{"compound": "Ge7Si", "space_group": "Cmm2", "system": "-1% biaxial strain in the (001) plane", "method": "GGA-PBE", "mean atomic volume [Å³ per atom]": 24}